Task: estimate the HSE06 ΔSCF on r2SCAN+rVV10 geometries result for a C atom (in C4H10AlO; bonded to 3 H and Al) of the adsorbed product of the step O-H* + AlMe2(OiPr) → O-AlMe(OiPr)* + CH4 on chlorinated α-Al2O3 (0001), terminal Cl at 5.1 nm⁻², bridging OH at 5.1 nm⁻² (coverage = 0.73/nm2) (remark: not checked against measurements; the product may have lower forms).
Answer: C 1s binding energy shift relative to C bonded to 3 H and Al in gas-phase AlMe2(OiPr) 0.03 eV

Task: estimate the HSE06 result for the Li–Li complex (Li_Zn–Li_Zn) in IGZO (InGaZnO4) (P2/m) (ordered-cation model, N↑ − N↓ equivalent to 1 μB at q = +1 and 0 μB at q = 0) (remark: the carrier changes its orbital on the way; from an extrapolated curve; such barriers missed their lab check, and real ones can be far lower).
Answer: ΔEb for e⁻ capture (Marcus), initial charge state +1 0.40 eV, ΔEb for hole capture, q = 0 (classical, from potential energy curves along the configuration coordinate) 0.14 eV and nonradiative hole capture barrier in the Marcus approximation, charge state 0 before capture 0.13 eV

Task: estimate the RPBE//r2SCAN+rVV10 result for the removal of one surface atom as ZrCl4(g) on initially bare ZrN(100), after adsorbing 19.1 Cl per nm² (0.84 nm² cell) (remark: not checked against measurements; a rebuilt layer, which a real surface needn't reach; an upper bound; its electronic state is in doubt; the slab may be too thin).
Answer: minimum removal energy over the sites sampled, any ligands coming from the surface 4.19 eV

Q: What does LAK on r2SCAN geometries give for an O atom (bonded to 1 In and 3 Zn; 3.18 Å from the defect) at an O vacancy (charge +2; the missing O was bonded to 2 In and 2 Zn; nearest metals Zn at 2.2 Å, Zn at 2.7 Å, In at 2.8 Å, In at 3.0 Å and Zn at 3.1 Å) in amorphous indium-zinc oxide (1:2 In:Zn) (remark: such values missed their lab check; a learned potential made the glass)?
A: The oxygen-17 quadrupolar coupling C_Q is -2.68 MHz.

Task: estimate the PBEsol on HSE06 geometries result for Ir substituting for In in bixbyite indium(III) oxide (Ia-3) (charge +3, spin 3/2, on the In site with 6 O at a mean 2.18 Å, about S6 symmetry, nucleus: Ir with 6 O at 1.93 Å, part of the defect and with the most spin) (remark: transition-metal guests' couplings missed their lab check; the orbital term is left out, and may be large; the isotropic part lacks core polarization).
Answer: anisotropic ¹⁹³Ir hyperfine constant b (A∥ = a + 2b) 0.34 MHz

Task: estimate the r2SCAN on r2SCAN+rVV10 geometries result for a C atom (in C3H10NSi; bonded to 3 H and Si; one of 3 alike) of reacted SiMe3(NHSiMe3) (split into C3H10NSi (on Hf) and C3H9Si (on O)) on bare monoclinic HfO2(001) (coverage 0.95 per nm²) (remark: the surface is metastable, as it has a lower form; other products may be lower).
Answer: atoms-in-molecules (AIM) charge on C in the ground state -0.74 e, QTAIM charge of C in the presence of the core hole, including the hole's charge -1.40 e, Bader electrons gained by the adsorbate upon core-hole creation (overestimates the charge transfer) 0.12 and range (max − min) of C 1s shifts over like atoms in the initial-state approximation 0.15 eV

Task: estimate the HSE06 ΔSCF on r2SCAN+rVV10 geometries result for a surface C atom (bonded to 3 C, and to Si of the adsorbate; 0.2 Å above the adsorbate-free surface's top heavy atom) beside reacted SiMe3(NMe2) (split into C4H12NSi (on C) and CH3 (on C)) on bare (100) face of diamond, reconstructed 2×1 with symmetric dimers (coverage = 0.99/nm2) (remark: its lab check passed, but had no case like this; other products may be lower).
Answer: C 1s core-level binding energy (CLBE, from the surface's pre-adsorption vacuum level, aligned to one measured peak) 290.27 eV and ΔBE(C 1s) vs. the substrate peak -0.73 eV

Task: estimate the ωB97M-V/SMD//B3LYP-D4 result for the intermediate in the aqueous cleavage of the Si-Br bond of Si(SiH3)3-Br (a cluster model of silicon after a halogen's etch) by acid hydrolysis with H3O⁺ (2 further explicit waters, etchant at 1 mol/L, associative path; at this point: adduct).
Answer: Si-Br WBO (bond to leaving group) 0.52, IAO atomic charge at the Si centre 0.21 e, leaving Br atom charge (IAO) -0.47 e and Wiberg bond order (WBO) of the new silicon–oxygen bond 0.24

Task: estimate the r2SCAN+rVV10 result for Janus monolayer PbGeTe2 of SnS type with Ge–Te in the top sublayer and Pb–Te in the bottom sublayer (coherent switching, fixed cell, transition state) (remark: not checked against measurements).
Answer: closest Pb–Te contact around 5-coordinate Pb 2.95 Å, longest Pb–Te bond length (5-fold coordinated Pb) 3.26 Å, closest Ge–Te contact around 5-coordinate Ge 2.73 Å and longest Ge–Te bond length (5-fold coordinated Ge) 3.53 Å

Q: What does PBEsol give for a 4-atom Ag cluster on the bare RuAl(110) surface (minimum-energy piled-up or vertical arrangement)?
A: The min. d(Ag–Ag), intracluster is 2.69 Å, the d_min to surface Al is 2.63 Å, the qB(cluster) is -0.56 e, the cluster net spin magnetic moment from Hirshfeld analysis is 0.0 μB and the cluster/support interaction energy with the isolated cluster kept at its adsorbed geometry (positive for attraction) is 6.49 eV.

Q: What does PBEsol + SOC + Landauer transport give for C segregants at the asymmetric 52.2° Σ75 (3 -4 0)/(2 -11 10) grain boundary in fcc Ir (lowest-energy structure located, 5.41 solutes per nm²) (remark: the same calculation in r2SCAN missed its lab check on pure metals' clean boundaries; the solute changed the boundary's structure)?
A: The RA_doped − RA_clean is 0.117 fΩ m², the ASR (area-specific resistance) is 0.729 fΩ m², the mean electron reflectance with the (3 -4 0) grain as the incident side is 58.8 %, the mean electron reflectance with the (2 -11 10) grain as the incident side is 58.2 % and the area-normalized Landauer conductance is 0.8028 ×10¹⁵ S/m².

Q: What does r2SCAN give for W interstitial in hydrogenated amorphous silicon carbonitride (a-SiCN:H, 39 at.% H) (in the +2 charge state, mean over the most stable site of each cell) (remark: the glass is a bond-switching model)?
A: The QTAIM charge of W is 1.46 e and the net spin moment is 0.5 μB.

Task: estimate the RPBE ΔSCF on r2SCAN+rVV10 geometries result for a surface Mo atom (bonded to H, 2 O and 10 Mo; 1.1 Å below the adsorbate-free surface's top heavy atom) beside reacted SiH2(NHtBu)2 (split into C8H21N2Si (on O) and H (on Mo)) on Mo(110), with half a layer of O in threefold hollows (2×1) (coverage 0.55 per nm²) (remark: its lab check passed, but had no case like this; other products may be lower).
Answer: Mo 3d5/2 binding energy (referenced to the Fermi level, calibrated to one measured line) 228.22 eV and ΔBE(Mo 3d5/2) vs. the substrate peak 0.33 eV

Q: What does HSE06 on r2SCAN+rVV10 geometries give for lithium and niobium co-doped zinc blende GaN, 4.17 at.% Li and 4.17 at.% Nb on the cation sublattice (cell and ions relaxed to zero stress, single Ga44Li2Nb2N48 SQS cell) (remark: this method missed its lab check)?
A: The theoretical band gap Eg (counting any defect levels) is 1.7 eV.

Task: estimate the RPBE on r2SCAN geometries result for Zn on Ta's site in amorphous Ir45Ta55 (mean over sites) (remark: not checked against measurements; a learned potential made the glass; only 2 sites gave a value).
Answer: ΔE_sub, reference: bulk Zn, bulk Ta 0.46 eV

Q: What does HISS + one-dimensional multiphonon theory with HSE06 coupling give for Ge on Si's site next to a vacancy of O in alpha-quartz SiO2 (P3221) (net spin 1 μB at charge +1 and 0 μB at charge 0, in a metastable form at charge +1) (remark: one charge is never the lowest (negative U); such values missed their lab check badly, and real capture can be far faster)?
A: The hole-capture cross section of the 0 charge state at room temperature, direct multiphonon process is 2.6e-15 cm².

Q: What does DLPNO-CCSD(T)/CBS//B3LYP-D4 plus ωB97M-V/SMD solvation give for the aqueous cleavage of the Si-Si bond of SiF3-SiH2CH3 (a cluster model of carbon-doped silicon) by OH⁻ (3 further explicit waters, etchant at 1 mol/L, associative path) (remark: this method missed its lab check)?
A: The activation free energy at 25 °C (largest rise from the reactants or any earlier minimum) is 97.7 kJ mol⁻¹ and the log10 k (Eyring, per bond, k in s⁻¹, 25 °C, 1 M etchant) is -4.3.

Q: What does ωB97M-V//ωB97X-D3(BJ) give for gas-phase SiH2Cl2 activation by Pt(CH3)2(CO) through oxidative addition to yield PtH(SiHCl2)(CH3)2(CO) (remark: this method missed its lab check on transition metals' reaction enthalpies; the bond is only partly broken in the product)?
A: The heat of reaction ΔH at 298 K is -90.1 kJ mol⁻¹, the reaction Gibbs energy ΔrG at 100 °C and 1 bar is -23.8 kJ mol⁻¹, the reaction Gibbs energy ΔrG at 200 °C and 1 bar is -5.5 kJ mol⁻¹, the reaction Gibbs energy ΔrG at 300 °C and 1 bar is 12.8 kJ mol⁻¹ and the reaction Gibbs energy ΔrG at 400 °C and 1 bar is 30.9 kJ mol⁻¹.

Task: estimate the HSE06 result for the Zn–Sc complex (Zn_Ga–Sc_Ga) in gallium(III) nitride (GaN) (charge 0, spin 1/2, about Cs symmetry, nucleus: N with 3 Ga at 1.95 Å and 1 Zn at 2.22 Å, with the most spin).
Answer: ¹⁴N principal hyperfine coupling constant (smallest in magnitude) -5.12 MHz, intermediate-magnitude principal value of the ¹⁴N hyperfine tensor -5.13 MHz, ¹⁴N hyperfine A-tensor eigenvalue with the largest absolute value 77.7 MHz and core spin-polarisation contribution to the ¹⁴N Fermi contact term -28.2 MHz

Q: What does r2SCAN give for the Ta–Ga complex (Ta_Hf–Ga_Hf) in HZO (HfZrO4) (Pc) (polar orthorhombic phase, alternating Hf/Zr (001) layers, charge state 0) (remark: such values missed their lab check)?
A: The oxygen 1s initial-state chemical shift in binding energy, referenced to the perfect lattice and averaged over the 2 atoms in the higher-valued of 2 distinct sets lying 2.9 Å from the centre of the defect is 0.29 eV, the ΔEB(O 1s) relative to the perfect crystal (initial state, mean of 2 atoms 3.3 Å from the defect centre) is -0.01 eV, the initial-state O 1s BE shift vs. pristine bulk (one atom, 3.4 Å from defect center) is 0.04 eV, the initial-state O 1s BE shift vs. pristine bulk (one atom, 3.7 Å from defect center) is 0.53 eV, the initial-state O 1s BE shift vs. pristine bulk (one atom, 3.8 Å from defect center) is -0.12 eV and the initial-state O 1s BE shift vs. pristine bulk (one atom, 4.9 Å from defect center) is 0.03 eV.

Q: What does r2SCAN give for Mg_i in amorphous W36Si14N50 (relaxed from the largest voids, site-averaged) (remark: a learned potential made the glass)?
A: The Bader effective charge of Mg at its stable site, positive for electron loss is 1.73 e, the Mg Bader volume at the local minimum is 5.5 Å^3, the magnetic moment of Mg at rest (not at a saddle point) is 0 μB and the distance from Mg to its nearest neighbor at rest is 2.09 Å.

Q: What does r2SCAN give for an In atom (bonded to 6 O; 3.47 Å from the defect) at an O vacancy with one H 2.9 Å away (charge -1; as H on metal; the missing O was bonded to 2 In, 1 Ga and 1 Zn; the metals nearest to the vacant site are In at 1.4 Å, Ga at 1.7 Å, In at 2.5 Å, Zn at 2.5 Å and In at 3.6 Å) in non-crystalline In–Ga–Zn oxide with [In]:[Ga]:[Zn] = 3:1:1 (remark: not checked against measurements; a learned potential made the glass; metals trap two of the electrons, and in HSE06 such forms are almost never as stable as charge +1; without the cell's charged background, about 0.2 eV higher per unit of positive charge; with the core hole its sign may differ)?
A: The In 1s binding energy shift without final-state effects, relative to the In average in the defect-free film is -0.05 eV and the In 1s binding energy shift without final-state effects, relative to the same atom in the absence of the defect is 0.03 eV.

Task: estimate the HSE06 result for a normal Si-O bond close to the Si(001)/SiO2 interface (0.5 Å into the Si from interface 1, total charge 0, reaction: Si-O + H2O → Si-OH + H-O) (remark: one path at one site in one model; not checked against measurements).
Answer: forward reaction barrier 1.51 eV, backward barrier 0.71 eV and energy change of the reaction (products minus reactants) 0.80 eV

Q: What does rev-vdW-DF2 give for the band of the skeletal bend at N bonded to two C and Ta (mixed with the Ta-N stretch of N bonded to two C and Ta; rock of CH3 bonded to N; one mode per cell) at the reacting site after the step Ta(NMe2)5 → Ta(NMe2)4* + NMe2* on clean (0001) surface of ruthenium (1.0 nm² supercell) (remark: such values missed their lab check in r2SCAN+rVV10; the product may have lower forms)?
A: The harmonic frequency is 515 cm^-1.

Q: What does RPBE//rev-vdW-DF2 give for AlH(CH3)2_ad on the IrAl(110) facet terminated by both Al and Ir and already bearing CH2CHCH2 at a surface density of 2.9 nm⁻² (1.02 nm² surface supercell) (remark: the same calculation in rev-vdW-DF2 missed its lab check on clean surfaces; a bond is so stretched that an adsorbate may be little more than its pieces; it may split as it lands)?
A: The coverage-induced change in adsorption energy from the clean surface (positive if weaker) is 0.44 eV.

Task: estimate the HSE06-D3//r2SCAN+rVV10 result for SiMe3(OMe) adsorbed on Si(111), with one H on each top Si atom (undissociated, 0.87 molecules/nm²) (remark: not checked against measurements).
Answer: adsorption energy, negative when adsorption is favourable -0.42 eV

Q: What does PBEsol on r2SCAN geometries give for Sb substituting for N in tantalum mononitride (TaN) (P-6m2) (chemical potentials bounded by the elemental phases or spontaneous vacancy formation, competing compounds not considered) (remark: not checked against measurements)?
A: The solution energy of Sb under Ta-rich conditions, relative to bulk Sb is 8.38 eV and the solution energy of Sb under N-rich conditions, relative to bulk Sb is 11.05 eV.

Task: estimate the HSE06 on r2SCAN geometries result for an O atom (bonded to 1 In and 3 Zn; 2.80 Å from the defect) at an O vacancy holding two H (charge 0; as two H on metals; the missing O was bonded to 1 Ga and 3 Zn; nearest metals Zn at 1.7 Å, Zn at 2.0 Å, Ga at 2.3 Å, Zn at 2.9 Å and Ga at 3.2 Å) in non-crystalline In–Ga–Zn oxide with [In]:[Ga]:[Zn] = 1:3:2 (remark: such values missed their lab check; a learned potential made the glass).
Answer: oxygen-17 quadrupolar coupling C_Q -3.25 MHz

Q: What does r2SCAN ΔSCF on r2SCAN+rVV10 geometries give for a Cl atom (bonded to La of the surface; accepting 4 H bonds from O; one of 2 alike) of reacted SiH2Cl2 (split into SiH2 (on O) and 2 × Cl (on La)) on hydroxylated hexagonal La2O3(0001), with 10.0 OH per nm² (coverage 0.83 per nm²) (remark: not checked against measurements; one of several forms of this termination; the surface is metastable, as it has a lower form; other products may be lower; a little less sure, as it converged slowly)?
A: The Cl 2p3/2 BE shift (reference: Cl attached to Si in SiH2Cl2 vapor) is -4.63 eV and the final-state contribution to the Cl 2p3/2 core-level shift relative to Cl bonded to Si in gas-phase SiH2Cl2 is -1.55 eV.

Task: estimate the PBEsol ΔSCF on r2SCAN+rVV10 geometries result for a surface Al atom (bonded to 3 N, and to C of the adsorbate; 0.2 Å above the adsorbate-free surface's top heavy atom) beside reacted SiMe3(NHSiMe3) (split into C5H16NSi2 (on Al and N) and CH3 (on Al)) on bare, unpassivated (10-10) AlN (coverage = 0.59/nm2) (remark: its lab check passed, but had no case like this; its calibration, in a metal, may not carry over; other products may be lower).
Answer: Al 2p3/2 core-level binding energy (CLBE, from the surface's pre-adsorption vacuum level, aligned to one measured peak) 77.81 eV

Task: estimate the r2SCAN+rVV10 result for a shorted capacitor of tetragonal (P4mm) PbTiO3 (001) between Fe(001) electrodes (17 cation planes thick, ending in PbO, bcc Fe strained to fit the film, abrupt single-domain model) (remark: not checked against measurements; carriers spilled into the film in r2SCAN+rVV10, so barriers and fields reflect a pinned band edge, not the interface).
Answer: P⊥(mid-film)/P⊥(bulk) 90 %

Task: estimate the PBEsol on HSE06 geometries result for an N dangling bond (backed by two Si and one Ga) (charge +1; 1.4 Å into the amorphous Si3N4 from the interface at the metal face (0001) of Al0.25Ga0.75N; nearest its centre are N at 0.0 Å, N at 1.5 Å and Si at 1.9 Å) in a stack of polar-oriented Al0.25Ga0.75N with Si3N4 overlayers (remark: atoms' shifts narrowly missed their lab check; one small model of the interface).
Answer: N 1s ΔBE due to the defect (initial state, single atom, r = 0.0 Å from the defect centre) 2.33 eV, N 1s ΔBE due to the defect (initial state, single atom, r = 1.5 Å from the defect centre) 3.47 eV, defect-induced ΔEB(Si 2p) (initial state, one atom 1.9 Å from the defect center, lower of 2 distinct values there) 0.45 eV, defect-induced ΔEB(Si 2p) (initial state, one atom 1.9 Å from the defect center, higher of 2 distinct values there) 0.59 eV, Ga 2p ΔBE due to the defect (initial state, single atom, r = 2.1 Å from the defect centre) 0.57 eV and Si 2p ΔBE due to the defect (initial state, single atom, r = 2.7 Å from the defect centre) 0.85 eV